Calculated properties

DFT-r2SCAN predicts that SrPd12B6 in R-3m has a color coordinate L* of 77, a color coordinate a* of -1, a CIE b* of 2 and a CIELAB chroma of 3.
DFT-r2SCAN gives Ni9Mn2As in P4/mmm a color coordinate L* of 83, a color coordinate a* of -2, a CIE b* of 3 and a CIELAB chroma of 3.